Computed values

single Bi adatom at a close-packed step of fcc Co(100) by transition-state theory on RPBE (remark: the same calculation in r2SCAN+rVV10 missed its lab check on barriers; the program warned about an electronic state) → rate constant k(25 °C) per path for hops along the step's lower edge 1.2e+08 s⁻¹, rate constant k(100 °C) per path for hops along the step's lower edge 7.8e+08 s⁻¹, rate constant k(250 °C) per path for hops along the step's lower edge 6.6e+09 s⁻¹, rate constant k(400 °C) per path for hops along the step's lower edge 2.1e+10 s⁻¹